formula  system  theory  principal ⁹Be hyperfine coupling smallest in magnitude [MHz]  ⁹Be hyperfine eigenvalue with the intermediate magnitude [MHz]  principal ⁹Be hyperfine coupling largest in magnitude [MHz]
diamond (C)  substitutional Sn complexed with substitutional Be, charge -1, spin 1/2, about C3v symmetry, nucleus: Be with 6 C at 1.62 to 2.06 Å and 1 Sn at 1.96 Å, part of the defect and with the most spin  HSE06  -34.3  -34.3  -47